First-principles data

According to RPBE//r2SCAN+rVV10, the reaction Sr* + F* + Zn(C2H5)2(g) → Sr(C2H5)* + ZnF(C2H5)(g) at a top Sr atom (originally bonded to 7 F) on SrF2(111) (1.29 nm² cell) (remark: not checked against measurements) has a reaction energy of the ligand's uptake of 2.26 eV. According to DFT (LDA), r-TiO2 (rutile phase) ((101) film clamped to the lattice of SnO2, space group Pc, the ideal rutile cell's axes) (remark: the same calculation in r2SCAN+rVV10 missed its lab check; the cell is polar, so this may be a frozen ferroelectric's response; r2SCAN+rVV10 missed a lab check of how strain shifts anatase's soft mode; undoped rutile TiO2 comes out much too soft) has a soft-mode frequency along a of 128 cm-1, a soft-mode frequency along b of 206 cm-1, a soft-mode frequency along c of 128 cm-1, a soft-mode share of the ionic permittivity along a of 0.77, a soft-mode share of the ionic permittivity along b of 0.90 and a soft-mode share of the ionic permittivity along c of 0.78. At the scalar-relativistic r2SCAN level, an isolated neutral H–Li atom pair (lowest-energy state found, μ > 0 for Li(δ+) polarity) shows a dipole moment (0.05 Å apart) of 0.01 D, a dipole moment (0.07 Å apart) of 0.03 D, a dipole moment (0.1 Å apart) of 0.06 D, a dipole moment (0.125 Å apart) of 0.11 D, a dipole moment (0.15 Å apart) of 0.15 D and a dipole moment (0.2 Å apart) of 0.23 D. According to BEEF-vdW on rescaled rev-vdW-DF2 geometries, Cu in place of one Co atom 0.2 Å below the Al/Co-terminated CoAl(110) surface (remark: the same calculation in rev-vdW-DF2 missed its lab check on pure metals) has a substitution energy (Cu taken from solid Cu, Co returned to ferromagnetic solid Co) of -0.06 eV and a segregation energy (from the like site 4.1 Å deep, negative if this site is favored) of -1.09 eV. At the ωB97M-V without VV10//ωB97X-D3(BJ) level, gaseous In(CF3)3 (name: tris(trifluoromethyl)indium) (remark: not checked against measurements) shows a mean static electronic polarizability of 12.1 Å³. According to r2SCAN-D4//ωB97X-D3(BJ), the gas-phase dipolar dissociation e⁻ + Co(CO)(NO)(PH3) → Co(NO)(PH3)⁻ + CO⁺ + e⁻ (remark: not checked against measurements) has a thermochemical threshold energy at 0 K of 15.16 eV. At the harmonic transition-state theory on rev-vdW-DF2 level, the conversion of surface-bound Me-amd and N2H4 into surface-bound HMe-amd and NH2NH on ruthenium (0001) (HMe-amd: N,N'-dimethylacetamidine, Me-amd: N,N'-dimethylacetamidinate) (remark: this method missed its lab check on barriers) shows a log10 of the forward rate constant in s⁻¹ (200 °C, per site at unit coverages) of 7.2, a log10 of the forward rate constant in s⁻¹ (300 °C, per site at unit coverages) of 8.0, a log10 of the forward rate constant in s⁻¹ (400 °C, per site at unit coverages) of 8.5 and a log10 of the backward rate constant in s⁻¹ (300 °C, per site at unit coverages) of 6.3. At the DFT-r2SCAN level, an O atom (bonded to 3 Ga; 3.43 Å from the defect) at interstitial H (charge +1; as a hydroxyl; nearest metals Ga at 2.4 Å, Ga at 2.5 Å, Ga at 3.0 Å, Ga at 3.3 Å and Ga at 3.4 Å) in Ga2O3 in the amorphous state (remark: not checked against measurements; a learned potential made the glass; without the cell's charged background, about 0.2 eV higher per unit of positive charge; with the core hole its sign may differ) shows an initial-state O 1s binding-energy shift (relative to its element's mean in the defect-free film) of 0.44 eV and an initial-state O 1s binding-energy shift (relative to the same atom without the defect) of 0.60 eV.